DFT results

Formula & Symmetry & Case & Method & Remark & Result \\
\hline
Sn3BiTe4 & R-3m & (10-10) surface, 4.0 Å film & HSE06 hybrid DFT & doubtful: the cells may differ in a second way, such as a distortion that only some of them made, so their differences needn't come from the stated change & mean density of states in a window of roughly ±0.2 eV centred on E$_{F}$ 0.260 states/eV per atom \\
Ir$_{2}$CoAl & - & (11$\bar{2}$0)-oriented film, roughly 8 angstroms thick & r2SCAN meta-GGA & - & mean density of states in a window of roughly ±0.2 eV centred on E$_{F}$ 0.814 states/eV per atom; spin polarisation near the Fermi level -2.81 %; largest atomic spin magnetic moment 1.953 Bohr magnetons \\
La2PtSi2 & C2/m & (010) surface, 8.6 Å film & TM & - & mean density of states in a window of roughly ±0.2 eV centred on E$_{F}$ 0.732 states/eV per atom \\
Mg$_{6}$Pt$_{5}$Ag & - & (001)-oriented film, approximately 14 Å in thickness, {101}-oriented with respect to the parent tetragonal axes & optB88-vdW & - & mean density of states in a window of roughly ±0.2 eV centred on E$_{F}$ 0.289 states/eV per atom \\
TaNb4Mo5 & P4/mmm & (110) surface, 9.0 Å film & DFT (PBEsol) & doubtful & mean density of states in a window of roughly ±0.2 eV centred on E$_{F}$ 0.900 states/eV per atom \\
Hf6Zn7 & R-3m & (10-11) surface, 8.8 Å film & vdW-DF2 & - & mean density of states in a window of roughly ±0.2 eV centred on E$_{F}$ 0.955 states/eV per atom \\
Au$_{3}$CuIn & - & (100)-oriented film, thickness t ≈ 8 Å (ordered-cell indices) & HSE06 hybrid DFT & - & mean density of states in a window of roughly ±0.2 eV centred on E$_{F}$ 0.277 states/eV per atom \\
rhombohedral Ba$_{2}$Pt(11$\bar{2}$0) & R$\bar{3}$m & t$_{film}$ = 6.8 Å & TM & - & mean density of states in a window of roughly ±0.2 eV centred on E$_{F}$ 0.714 states/eV per atom \\